Formula & Space group & System & Theory & Remark & Result \\
\hline
sinoite (disilicon dinitride oxide) & - & N-site vacancy, charge -2, spin 1/2, about C1 symmetry, nucleus: Si with 1 O at 1.72 Å, 2 N at 1.88 to 1.98 Å and 2 Si at 2.36 to 2.37 Å, with the most spin & r2SCAN on HSE06 geometries & - & integrated spin magnetization in the atom's Voronoi volume 0.278 electrons \\
amorphous SiO$_2$ with 4.1 OH groups per square nanometer & - & reaction O-H* + O-Si(SiCl3)Cl2* → (O)2Si(SiCl3)Cl* + HCl (later ligand exchange; following O-H* + Si2Cl6 → O-Si(SiCl3)Cl2* + HCl; the grafted Si is bonded to one O of the surface; SiCl3 = trichlorosilyl), 1.45 nm² slab cell & ωB97M-V//r2SCAN+rVV10 with a CCSD(T) cluster correction & not checked against measurements; may be largely strain; one patch of a glass that a learned potential made & reaction energy to the separated products 0.97 eV; energy change of reaction up to the adsorbed products 0.70 eV; energy of desorption of the gaseous product 0.27 eV \\
amorphous InGaZnO4 of low density (5.53 g/cm³) & - & O atom (bonded to 1 In and 2 Ga; 3.63 Å from the defect) at an O vacancy holding two H (charge 0; as two H on metals; the missing O was bonded to 2 In and 2 Zn; nearest metals In at 2.0 Å, Zn at 2.2 Å, In at 2.3 Å, Zn at 2.5 Å and Zn at 3.5 Å) & r2SCAN & such values missed their lab check; a learned potential made the glass & C_Q(¹⁷O) 3.93 MHz; η (EFG) 0.29 \\
superlattice of alternating rutile TiO$_2$ and HfO$_2$ layers in the (100) orientation & - & cation planes per layer: 3/1, stress: 0, space group: P2, axes: ideal rutile & LDA & not checked against measurements; undoped rutile TiO2 comes out much too soft & average Ti polar off-centering along a 0.000 Å; polar displacement parallel to b averaged over titanium sites 0.000 Å; average c-axis polar displacement of titanium atoms 0.087 Å \\
palladium zinc phosphide (Pd$_5$ZnP) & No. 123 & r2SCAN-relaxed structure & r2SCAN + SOC + Boltzmann transport with a constant relaxation time & the same calculation in r2SCAN missed its lab check on Hall coefficients for a constant mean free path & ordinary R$_H$ (B ∥ a, B → 0, 295 K) 1.55 ×10⁻¹⁰ m³/C; low-field ordinary Hall coeff. (295 K, B ∥ c, n-type negative) -2.21 ×10⁻¹⁰ m³/C; ordinary R$_H$ at 295 K (low-field limit, directional average, negative if electron-like) 0.296 ×10⁻¹⁰ m³/C \\
Ru(0001) slab with adsorbed Al(acac)(CH3)2 & - & acac: acetylacetonate & detailed balance with unit sticking on optB88-vdW//rev-vdW-DF2 & the same calculation in rev-vdW-DF2 missed its lab check on binding energies; a pose with a barely broken bond is lower; some starts fell apart, so it may be short-lived & log10 of the desorption rate constant in s⁻¹ at 200 °C -2.4; log10 of the desorption rate constant in s⁻¹ at 300 °C 1.7; log10 of the desorption rate constant in s⁻¹ at 400 °C 4.6 \\
a 3-layer stack of InSe in AbbA BccB AbbA stacking & - & sites lettered from the bottom, anions in capitals, in an applied vertical field D/ε0, positive upward, atoms held fixed, steps are vacuum above minus below, without the applied field's own drop & LDA & not checked against measurements & electrostatic potential step at D/ε$_0$ = -2 V/nm -4383.7 mV; electrostatic potential step at D/ε$_0$ = -1 V/nm -2190.9 mV; electrostatic potential step at D/ε$_0$ = -0.4 V/nm -876.3 mV; electrostatic potential step at D/ε$_0$ = 0 V/nm 0.0 mV; electrostatic potential step at D/ε$_0$ = 0.4 V/nm 876.3 mV; electrostatic potential step at D/ε$_0$ = 1 V/nm 2190.8 mV \\
borophosphosilicate glass with three B and two P to 14 Si (modelled as Si28B6P4O75) & - & reaction P-O + NH3 → P-NH2 + H-O of one molecule with one P-O bond, at one 1.57 Å bond picked as typical, with the attacked P bonded to 4 O, and the leaving O to 1 P and 1 Si at an angle of 138° to the bond, at the transition state & r2SCAN+rVV10 & the glass is a bond-switching model; the highest of 2 saddles; the H passes by way of another atom; a higher saddle may lie on the way & net Bader charge of the phosphorus atom under attack 3.66 e; Bader effective charge of the departing O atom -1.57 e; q$_{Bader}$(N of the molecule) -1.43 e; transferred-H Bader charge 0.57 e \\